DFT results

second TS of hydrolytic Si–Ge bond scission by H2O in aqueous Si(OH)3-Ge(SiH3)3 (a molecular model of SiGe), 3 further explicit waters, in pure water, associative path; at this point: Si-Ge breaks and H transfer by ωB97M-V/SMD//B3LYP-D4 => Wiberg bond order (WBO) of the silicon–germanium bond to the leaving group 0.62, intrinsic atomic orbital partial charge on the central silicon atom 1.69 e, IAO charge on the leaving Ge -0.49 e
first transition state in the aqueous oxidation of the Si-Ge bond of Si(GeH3)2(OH)-GeH3 (a cluster model of SiGe) by peracetic acid with HF, 3 further explicit waters, etchant at 1 mol/L, its parts already together, multistep oxidation; at this point: Si-O forms and H transfer by ωB97M-V/SMD//B3LYP-D4 => Wiberg bond order (WBO) of the silicon–germanium bond to the leaving group 0.92, intrinsic atomic orbital partial charge on the central silicon atom 0.72 e, IAO charge on the leaving Ge 0.19 e, Wiberg index for the partially formed Si-O bond 0.24
the intermediate in the aqueous oxidation of the Si-Ge bond of SiH2(GeH3)-GeH3 (a cluster model of SiGe) by HO2⁻, 6 further explicit waters, etchant at 1 mol/L, multistep oxidation; at this point: adduct by ωB97M-V/SMD//B3LYP-D4 => Wiberg bond order (WBO) of the silicon–germanium bond to the leaving group 0.74, intrinsic atomic orbital partial charge on the central silicon atom 0.57 e, IAO charge on the leaving Ge 0.00 e, bond order (Wiberg) of the new Si–O linkage 0.37
the first transition state in the aqueous cleavage of the Si-Ge bond of SiH(GeH3)(OH)-GeH3 (a cluster model of SiGe) by NH2O⁻, 3 further explicit waters, etchant at 1 mol/L, associative path; at this point: Si-O forms and H transfer by ωB97M-V/SMD//B3LYP-D4 => Wiberg bond order (WBO) of the silicon–germanium bond to the leaving group 0.92, intrinsic atomic orbital partial charge on the central silicon atom 0.80 e, IAO charge on the leaving Ge 0.16 e, Wiberg index for the partially formed Si-O bond 0.17